MgCd4Se5 (space group R3m)
functional: r²SCAN+rVV10
shear modulus: 14.9 GPa
Young's modulus: 40.9 GPa
Poisson ratio: 0.37
density: 5.17 g/cm³
hydrostatic bulk modulus: 53.2 GPa
universal anisotropy index: 1.3